Calculated properties

PBEsol+D3(BJ) gives ZnSnO2 in P4/nmm an electron effective mass of 0.37 mₑ. GGA-PBEsol predicts that the Co-Ni compound CoNi₃ in R-3m (ε_[0001] = -1%, uniaxial) has a near-Fermi-level density of states (DOS, window half-width ≈ 0.2 eV) of 1.218 states/eV per atom, an average Fermi velocity of 2.970 10⁵ m/s, a spin polarization near the Fermi level of -73.78 %, a largest single-site spin moment (m_max) of 1.731 μB, an E_strain of 1.532 meV atom⁻¹ and a uniaxial normal stress (compression negative) of -4.099 GPa. Measurements on unstrained CoNi3 (Fm-3m) find an ordered moment of 1.9 μB (for Co, neutron diffraction).